Computed values

| compound | space group | functional | result |
|---|---|---|---|
| Mo3N4 | Pnnm | PBEsol | density ρ 7.69 g/cm^3; formation energy with respect to competing phases 31 meV per atom; density of states at the Fermi energy 0.11 per eV per atom |
| TiTa3N4 | P-6m2 | PBEsol | density ρ 12.95 g/cm^3; formation energy with respect to competing phases 102 meV per atom; density of states at the Fermi energy 0.48 per eV per atom |
| SrMn2O3 | Immm | r2SCAN+U | density ρ 5.18 g/cm^3; formation energy with respect to competing phases 12 meV per atom |
| NdPtSe3 | Cmcm | r2SCAN | density ρ 8.67 g/cm^3; formation energy with respect to competing phases 110 meV per atom; density of states at the Fermi energy 0.28 per eV per atom |